DFT results

amorphous InGaZnO4 with a low mass density of 5.24 g cm⁻³, O atom (bonded to 3 Ga; 3.93 Å from the defect) at interstitial H (charge -1; as H on metal; nearest metals Zn at 1.7 Å, Zn at 1.8 Å, Ga at 3.3 Å, In at 3.5 Å and In at 3.6 Å) by r2SCAN (remark: such values missed their lab check; a learned potential made the glass; usually not the lowest form at this charge; includes a lasting rearrangement of the glass) => ¹⁷O quadrupole coupling constant (C_Q) 5.16 MHz, quadrupolar asymmetry parameter ηQ 0.47